DFT results

DFT-PBEsol run on HfRhCoGa (F-43m), under +3.6% shear between [110] and [001] finished: mean nearest-neighbor separation = 2.597 angstrom, shortest bond length from Hf to its first coordination sphere = 2.617 angstrom, maximum distance from Hf to its first-shell neighbors = 2.686 angstrom
DFT-HSE06 run on Mg2Mn2S3Se (Cm), +3% [001] uniaxial strain, lateral dimensions fixed finished: mean nearest-neighbor separation = 2.481 angstrom, shortest bond length from Mn to its first coordination sphere = 2.467 angstrom, maximum distance from Mn to its first-shell neighbors = 2.553 angstrom
DFT-r2SCAN run on Hg4ZnSeTe4 (R3m), at the lattice parameters of Cd4ZnSeTe4 finished: mean nearest-neighbor separation = 2.727 angstrom, average distance from the Hg site to its 4 nearest neighbors = 2.786 angstrom
DFT-HSE06 run on Si2N2O (Cmc21), +1.2% shear strain between [100] and [010] finished: mean nearest-neighbor separation = 1.661 angstrom, shortest bond length from O to its first coordination sphere = 1.622 angstrom, maximum distance from O to its first-shell neighbors = 1.623 angstrom
DFT-r2SCAN run on Ir3AgCu2 (P3m1), at the lattice parameters of Co3AgCu2 finished: mean nearest-neighbor separation = 2.497 angstrom, average distance from the Ir site to its 12 nearest neighbors = 2.611 angstrom
r²SCAN+D3(BJ) run on monoclinic tantalum ditelluride (C2/m), ε_biax = +3% in the (100) plane, all other strains zero finished: mean nearest-neighbor separation = 2.751 angstrom, shortest bond length from Ta to its first coordination sphere = 2.676 angstrom, maximum distance from Ta to its first-shell neighbors = 2.942 angstrom
DFT-HSE06 run on CdPb4S3Se2 (I4/mmm), at the lattice parameters of MgPb4S3Se2 finished: mean nearest-neighbor separation = 2.774 angstrom, average distance from the Cd site to its 2 nearest neighbors = 2.585 angstrom
DFT-r2SCAN run on Al6C3N2 (R-3m), +1% [1-100] uniaxial strain, lateral dimensions fixed finished: mean nearest-neighbor separation = 1.902 angstrom, shortest bond length from Al to its first coordination sphere = 1.817 angstrom, maximum distance from Al to its first-shell neighbors = 2.020 angstrom
DFT-r2SCAN run on MgZn2O3 (P3m1), +2.4% [11-20] uniaxial strain, lateral dimensions fixed finished: mean nearest-neighbor separation = 1.986 angstrom, shortest bond length from Mg to its first coordination sphere = 1.975 angstrom, maximum distance from Mg to its first-shell neighbors = 1.997 angstrom
DFT-r2SCAN run on Hf2ZrTiSi4 (Pm), -4.5% uniaxial strain along [100], other dimensions held finished: mean nearest-neighbor separation = 2.506 angstrom, shortest bond length from Zr to its first coordination sphere = 2.628 angstrom, maximum distance from Zr to its first-shell neighbors = 2.832 angstrom
DFT-r2SCAN run on Sn2Ge13Si (P3m1), under +5.4% shear between [0001] and [11-20] finished: mean nearest-neighbor separation = 2.466 angstrom, shortest bond length from Si to its first coordination sphere = 2.428 angstrom, maximum distance from Si to its first-shell neighbors = 2.488 angstrom
DFT-r2SCAN run on Rh2Pt2Cu3 (C2/m), at the lattice parameters of Co2Pt2Cu3 finished: mean nearest-neighbor separation = 2.548 angstrom, average distance from the Rh site to its 12 nearest neighbors = 2.629 angstrom
DFT-r2SCAN run on ZrMoSi (Pnma), +2% biaxial strain in the (100) plane, other dimensions held finished: mean nearest-neighbor separation = 2.634 angstrom, shortest bond length from Zr to its first coordination sphere = 2.778 angstrom, maximum distance from Zr to its first-shell neighbors = 3.146 angstrom
DFT-HSE06 run on GaAl2P3 (Cc), +2% [100] uniaxial strain, lateral dimensions fixed finished: mean nearest-neighbor separation = 2.376 angstrom, shortest bond length from Al to its first coordination sphere = 2.375 angstrom, maximum distance from Al to its first-shell neighbors = 2.396 angstrom
DFT-HSE06 run on LiLuS2 (R-3m), ε_biax = -4.5% in the (0001) plane, all other strains zero finished: mean nearest-neighbor separation = 2.599 angstrom, shortest bond length from Lu to its first coordination sphere = 2.628 angstrom, maximum distance from Lu to its first-shell neighbors = 2.628 angstrom
DFT-HSE06 run on LaPS (Pnma), +3% [100] uniaxial strain, lateral dimensions fixed finished: mean nearest-neighbor separation = 2.661 angstrom, shortest bond length from S to its first coordination sphere = 2.877 angstrom, maximum distance from S to its first-shell neighbors = 3.080 angstrom
DFT-PBEsol run on Cr8InGa (P4/m), under +3% shear between [110] and [001] finished: mean nearest-neighbor separation = 2.417 angstrom, shortest bond length from In to its first coordination sphere = 2.648 angstrom, maximum distance from In to its first-shell neighbors = 2.931 angstrom
DFT-PBEsol run on NaInAs (C2/m), ε_biax = +1% in the (001) plane, all other strains zero finished: mean nearest-neighbor separation = 2.817 angstrom, shortest bond length from In to its first coordination sphere = 2.715 angstrom, maximum distance from In to its first-shell neighbors = 2.884 angstrom
DFT-r2SCAN run on Ti2PdNiSi4 (Pm), at the lattice parameters of Hf2PdNiSi4 finished: mean nearest-neighbor separation = 2.501 angstrom, average distance from the Ti site to its 12 nearest neighbors = 2.877 angstrom
DFT-r2SCAN run on Ba2RuCdO6 (Fm-3m), on the lattice of Ba2RuZnO6 finished: mean nearest-neighbor separation = 2.103 angstrom, average distance from the Cd site to its 6 nearest neighbors = 2.154 angstrom
DFT-r2SCAN run on Ca2ZrSnS6 (P21/c), +1.6% biaxial strain in the (001) plane, other dimensions held finished: mean nearest-neighbor separation = 2.625 angstrom, shortest bond length from Zr to its first coordination sphere = 2.565 angstrom, maximum distance from Zr to its first-shell neighbors = 2.598 angstrom
DFT-HSE06 run on CdZn2STe2 (C222), +2% biaxial strain in the (001) plane, other dimensions held finished: mean nearest-neighbor separation = 2.642 angstrom, shortest bond length from Zn to its first coordination sphere = 2.529 angstrom, maximum distance from Zn to its first-shell neighbors = 2.711 angstrom
DFT-PBEsol run on Zn2SiSe4 (Fd-3m), on the lattice of Ni2SiSe4 finished: mean nearest-neighbor separation = 2.319 angstrom, average distance from the Zn site to its 6 nearest neighbors = 2.491 angstrom
DFT-r2SCAN run on La5PSb4 (I4/mmm), +3.6% biaxial strain in the (001) plane, other dimensions held finished: mean nearest-neighbor separation = 3.174 angstrom, shortest bond length from P to its first coordination sphere = 3.024 angstrom, maximum distance from P to its first-shell neighbors = 3.356 angstrom